Computed values

Hf2SSe2Te (P3m1), neutral S-on-Hf antisite (next to 3 Se and 3 Te), 24-atom cell, from the pure elements | PBE+D3(BJ) | E_form: 3.99 eV
ZrMoTe4 (P-6m2, No. 187) | rev-vdW-DF2 | a-axis length: 3.713 Å | lattice constant c: 13.97 Å
In (I4/mmm), (001) surface, 13.6 Å film | GGA-PBEsol | N(E) within ~0.2 eV of EF: 0.433 states/eV per atom
TaWTe4 (P-6m2), neutral W vacancy, 24-atom cell | rev-vdW-DF2 | N(E) within ~0.4 eV of EF: 0.692 states/eV per atom